DFT results

Within PBEsol, Si substituting for Al at the Σ3 (111)[1-10] symmetric tilt grain boundary in RuAl with the CsCl structure (A = 0.62 nm² per solute) (remark: not checked against measurements) is found to have a segregation energy from a substitutional site in bulk RuAl (negative if bound) (most stable site) of 0.09 eV.